Computed values

L12 CoPd3 / r²SCAN / density of states at the Fermi energy 1.327 per eV per atom